Simulation summary

Fe3Ir13 intermetallic (Amm2), neutral Fe antisite on the Ir site (FeIr) (site 3 of 7), 32-atom cell / MVS / electronic density of states near the Fermi level (within about 0.4 eV): 0.824 states/eV per atom / spin polarisation of the electronic states near the Fermi level: -7.82 % / cell spin magnetic moment: 26.28 μB / maximum local spin moment: 3.346 μB